| Formula | Symmetry | System | Theory | Remark | Result |
|---|---|---|---|---|---|
| Si | - | pair made of interstitial carbon and a gallium substitutional, spin magnetic moments of 1 and 0 μB in charge states 0 and -1, respectively, metastable in charge state 0 | DD-r²SCAN | such values missed their lab check | reorganization energy in charge state 0, from the optimized geometry of charge state -1 0.10 eV; S_HR in charge state 0, from the geometry of charge state -1 3.5; effective vibrational quantum ħΩ at charge 0 along the generalized coordinate Q between charge states 0 and -1 29 meV; reorganization energy in charge state -1, from the optimized geometry of charge state 0 0.10 eV; S_HR in charge state -1, from the geometry of charge state 0 3.6; effective vibrational quantum ħΩ at charge -1 along the generalized coordinate Q between charge states 0 and -1 29 meV |
| first transition state in the aqueous cleavage of the Sb-O bond of Sb(OH)2-OSb(OH)2 (a cluster model of the native oxide of a III-V compound of Sb) by HF2⁻ | - | 3 further explicit waters, etchant at 1 mol/L, associative path; at this point: Sb-F forms and H transfer | ωB97M-V/SMD//B3LYP-D4 | - | Wiberg bond order between the central Sb and the leaving O 0.72; IAO atomic charge at the Sb centre 1.61 e; net atomic charge of the leaving O from IAO population analysis -0.99 e; Wiberg bond order of the Sb–F bond being formed 0.04 |
| Cu | Fm-3m | step along [1-12] on the (110) surface, unreconstructed, one layer high, from the vicinal (5 3 -1) surface with terraces 4.1 Å wide | GGA-PBEsol | rough, as it depends on the slab's thickness; such dipoles came out smaller than the few measured ones | dipole moment per step-edge period μ_step (positive for a work function decrease) 0.014 D |
| V2AlC | P63/mmc | slip by 1/3[2-1-10] on (01-10), between atomic planes 0.83 Å apart | r²SCAN | not checked against measurements | unstable stacking energy, atoms relaxed only perpendicular to the fault plane 3098 mJ/m²; fractional slip displacement at the energy maximum, relaxed only along the plane normal 0.5; theoretical shear strength from the maximum slope of the γ-surface slip path, with relaxation only perpendicular to the slip plane 33.88 GPa |
| amorphous InGaZnO4 (cooled at 270 K/ps) | - | O atom (neighbours Zn at 1.89 Å (which has 4 O), Zn at 1.94 Å (4 O), Zn at 2.12 Å (5 O), In at 2.14 Å (5 O)), defect-free, quenched sample 4 | r²SCAN ΔSCF | not checked against measurements; a learned potential made the glass | XPS chemical shift ΔE_b of the O 1s level relative to its mean in the defect-free film -0.37 eV |
| thermal ALD of Rh on Rh(111) from Rh(CH2CHCHCH2)Cp, then chd | - | doses: 10 Pa for 2 s then 100 Pa for 10 s, with 5 s purges, chd: 1,3-cyclohexadiene | a mean-field microkinetic model on r²SCAN+rVV10//rev-vdW-DF2 (worse than guessing on published processes) | this model missed its lab check; the precursor already loosens a ligand as it lands; the model has no sink for the precursor's carbon, so any that stays limits growth; the slab's lower magnetic state isn't used; self-limited growth | net per-cycle Rh growth at 200 °C 0.22 atoms/nm² |
| the first intermediate in the aqueous cleavage of the P-O bond of PO(OH)2-OSi(OH)3 (a cluster model of phosphosilicate glass) by water | - | 3 further explicit waters, in pure water, associative path; at this point: adduct | ωB97M-V/SMD//B3LYP-D4 | - | Wiberg bond order between the central P and the leaving O 0.49; IAO atomic charge at the P centre 2.20 e; net atomic charge of the leaving O from IAO population analysis -1.03 e |
| O vacancy with added Se near the amorphous Al₂O₃/amorphous InGaZnO₄ interface | - | depth in a-Al₂O₃ = 0.6 Å, relative to interface 1 | HSE | one site in one model; includes a wider rearrangement of the stack; not checked against measurements | binding energy with respect to atomic Se (positive = exothermic binding), q = 0 → 0 4.12 eV |
| Ru(C₆H₆)···HI precursor complex on the gas-phase oxidative-addition pathway to RuH(C₆H₆)I | - | S = 1 | r²SCAN-D4//ωB97X-D3(BJ) (ωB97X-V for some structures) | not checked against measurements | 298 K enthalpy referenced to the isolated reactants -90.6 kJ/mol |
| polar orthorhombic (Pca21) Hf0.5Zr0.5O2 with Al on 6.25% of the cation sites and compensating vacancies on 1.56% of the O sites | - | (111) film at -2% biaxial strain, one quasi-random Hf15Zr15Al2O63 cell | r²SCAN+rVV10 | not checked against measurements; the polar phase is strongly distorted; linear only in small fields | mean static relative permittivity at constant strain 31.4; through-thickness static dielectric constant at fixed strain 26.1; ε_11^S (static, a = long axis) 19.6; static relative permittivity ε_r along the b axis at constant strain 34.3; static dielectric tensor component ε_33 at fixed strain, with 3 along the polar axis c 40.1 |
| gaseous MgCl(OMe)⁺ | - | doublet, cation of: chloro(methoxo)magnesium | ωB97X-D3(BJ) | - | zero-point vibrational energy (ZPVE) 1.055 eV; harmonic wavenumber of the lowest-frequency vibration 42 cm⁻¹; largest harmonic wavenumber 3175 cm⁻¹ |
| gaseous PtF4 | - | name: platinum tetrafluoride | r²SCAN-D4//ωB97X-D3(BJ) | the singlet is spin-contaminated, so the true gap is probably about twice this | singlet–triplet electronic energy gap (E_S − E_T) 0.17 eV |
| clean TiN(100) vs. amorphous Si₃N₄ (4.3 NH₂/nm², 4.3 NH/nm²) | - | initial uptake of tricarbonyl(2,3-dimethylbutadiene)ruthenium after the inhibitor bis(dimethylamino)dimethylsilane (100 Pa; a layer with a one-molecule gap in each cell wherever it stays), P_prec = 10 Pa | transition-state theory on optB88-vdW//r²SCAN+rVV10 (no better than guessing on published processes) | r2SCAN+rVV10 missed its lab check on sticking probabilities; first steps on ideal surfaces, not a film's selectivity; one patch of a glass that a learned potential made; the slab has a lower form; this approach missed its lab check on selectivity; uptake on TiN(100) is rough | orders of magnitude in uptake-rate ratio, TiN(100) over Si₃N₄, at 250 °C -8.6; orders of magnitude in uptake-rate ratio, TiN(100) over Si₃N₄, at 350 °C 10.6 |
| an extra Cu atom in amorphous Ru80P20 | - | relaxed from the largest voids, mean over sites | PBEsol on r²SCAN geometries | not checked against measurements; a learned potential made the glass; other atoms move most in some hops | insertion energy at the transition state of the easiest hop, with respect to bulk Cu 1.82 eV |
| gaseous RuF6 | - | name: ruthenium hexafluoride | B2GP-PLYP-D3(BJ)//ωB97X-D3(BJ) | not checked against measurements; the double hybrid and the other functionals disagree; spin-contaminated; an electronic state is unsure | vertical ionization energy 14.31 eV |
| gas-phase ion-pair formation e⁻ + GaMeBr → GaMe⁺ + Br⁻ + e⁻ | - | - | r²SCAN-D4//ωB97X-D3(BJ) | not checked against measurements | thermodynamic threshold energy at 0 K 7.04 eV |
| rutile GeO₂ | P4₂/mnm, tetragonal | germanium vacancy, charge 0, spin 1, about Cs symmetry, nucleus: O with 3 Ge at 1.85 to 1.94 Å, 3.7 Å from the atom with the most spin, mean of 2 alike | HSE | a lower, rearranged state exists; the state is in doubt; the ground state is unsure | p-projected spin magnetization within the atom's PAW sphere 0.010 electrons |
| gaseous In(NEtMe)3 | - | - | PBE0-D3(BJ) | - | coordination bond length In-N, central atom to ligand 2.034 Å; intrinsic atomic orbital (IAO) charge of the central In atom 1.01 e; QTAIM charge on the central In 1.60 e |
| Al2O3 | R-3c | corundum-type structure, in uniaxial strain normal to (0001), lateral lattice held | RPBE | past the first instability in r2SCAN | true tensile stress σ at ε = 15% 49.2 GPa; true tensile stress σ at ε = 16.9% 50.3 GPa; true tensile stress σ at ε = 17.6% 50.2 GPa; true tensile stress σ at ε = 18% 50.0 GPa; true tensile stress σ at ε = 18.8% 49.1 GPa; true tensile stress σ at ε = 19.5% 47.7 GPa |
| gas-phase reaction InCl2(acac) → InCl2 + acac | - | acac: acetylacetonato | PBE0-D3(BJ) | not checked against measurements | BDE_298 350.1 kJ/mol; entropy change of the reaction at 298 K and 1 bar 209 J/(mol K) |
| the gas-phase dissociation SnHMe3 → SnMe3 + H | - | - | PBE0-D3(BJ)//ωB97X-D3(BJ) | not checked against measurements | bond cleavage energy at 0 K 3.12 eV |
| the gas-phase dissociative ionization e⁻ + SiHF3 → SiF3⁺ + H + 2 e⁻ | - | - | PBE0-D3(BJ)//ωB97X-D3(BJ) | not checked against measurements | thermodynamic threshold energy at 0 K 13.28 eV |
| Ge | - | pair made of a silicon substitutional and a boron substitutional, at the measured lattice, charge -1, atom: Si with 1 B at 2.08 Å and 3 Ge at 2.44 Å, part of the defect | HSE06 ΔSCF on r²SCAN geometries | such values missed their lab check; one k-point can split like atoms by about 0.3 eV; the frozen core may make Si's shifts 10 to 20% too large | Si 2p BE shift referenced to the silicon-on-germanium defect with charge 0 -0.22 eV |
| unimolecular gas-phase decomposition of the rearranged MoHF₅ monocation to MoHF₄ + F⁺ | - | - | ωB97M-V//ωB97X-D3(BJ) | not checked against measurements | ΔE_diss(0 K) 12.82 eV |
| clean TiN(100) | - | reaction Ru(dmbd)(CO)3 → Ru(dmbd)(CO)2* + CO* (Ru(dmbd)(CO)3 = tricarbonyl(2,3-dimethylbutadiene)ruthenium) at a full inhibitor layer of butanal (bound by butanal → C4H7O* + ½ H2; 5.6 per nm²), less one molecule per cell,, 1.78 nm² periodic slab, gas held at 10 Pa | transition-state theory on r²SCAN+rVV10 | not checked against measurements; a higher saddle may lie on the way; a spectator ligand has slipped on or left its metal; a structure isn't fully relaxed; from a constrained structure, not a true saddle; with estimated vibrations | log10(k_rev/s⁻¹) at 250 °C 11.2 |
| Si_3≡C• defect near the interface of SiO₂ on the polar faces of 4H-SiC | - | 0.8 Å into the 4H-SiC from interface 2, the C face, (000-1), of 4H-SiC against SiO2, total charge +1, reaction: among the atoms of C-H + H in a bond of the channel, a step that breaks C-H and Si-H and forms C-H and C-Si | r²SCAN + harmonic transition-state theory | one path at one site in one model; a more direct path may be much lower; the reactants have a lower arrangement; only H's modes are counted; no tunnelling; the same calculation in HSE06 missed its lab check | forward H/D kinetic isotope effect at 125 °C 3.1; forward H/D kinetic isotope effect at 400 °C 2.1 |
| the aqueous conversion of [Ta(H2P2O7)(OH)3(H2O)] (distorted octahedral, singlet, ligand bound by 2 phosphoryl O, protonated at phosphoryl O ×2) to [Ta(H3P2O7)(OH)4(H2O)] (octahedral, singlet, ligand bound by 1 phosphoryl O, protonated at phosphoryl O ×3) | - | balanced by liquid water; ligand, in any protonation state: pyrophosphate | LC-ωPBE-D3(BJ)/SMD//B3LYP-D4 with no outer waters | not checked against measurements | standard Gibbs free energy change at 25 °C 29.7 kJ/mol |
| freestanding (111)-oriented cubic Fm-3m HfO₂ thin film with a thickness of 8 cation layers | - | clean surface, symmetry-constrained | LDA on r²SCAN+rVV10 geometries | not checked against measurements; keeps its phase only while its symmetry is held | surface formation energy (mean of both faces) 1.30 J m⁻²; energy with respect to the bulk monoclinic (P21/c) phase 389.6 meV per cation; absolute difference in E_vac between the top and bottom surfaces 0.00 eV |
| dissociation of adsorbed SiBr(CH₃)₃ into adsorbed Si(CH₃)₃ and Br on W(110) | - | - | rev-vdW-DF2 | this method missed its lab check | activation barrier relative to the adsorbed reactant 0.30 eV; TS energy vs. gas-phase reactant -0.47 eV |
| adsorbate-free Mo(110) surface | - | ordered monolayer of the carboxylic acid C9H18O2 (R-COOH → RCOO* + ½ H2, R = octyl) | optB88-vdW on rev-vdW-DF2 geometries | this kind of calculation missed its lab check; at one density or more, a carboxylate has bent over, and binds through its carbon too | grafting density giving the lowest per-molecule energy (of 3.58, 4.09 and 4.77) 3.58 molecules/nm² |
| interstitially incorporated Cu in amorphous Si₂N₂O | - | q = +1, average of the lowest-energy sites of the cells | r²SCAN | this method missed its lab check; a learned potential made the glass; the guest binds to a flaw of the glass in some cells | separation of the copper atom from its closest neighbor 1.88 Å |
| amorphous In-Ga-Zn oxide (In:Ga:Zn = 2:1:1) | - | In atom (bonded to 5 O; 3.77 Å from the defect) at an O vacancy (charge 0; the missing O was bonded to 1 In, 1 Ga and 1 Zn; nearest metals Ga at 1.4 Å, In at 1.8 Å, Zn at 2.0 Å, In at 3.6 Å and In at 3.8 Å) | LAK on r²SCAN geometries | such values missed their lab check, which had only other elements; a learned potential made the glass | nuclear quadrupole interaction constant C_Q(¹¹⁵In) -204 MHz |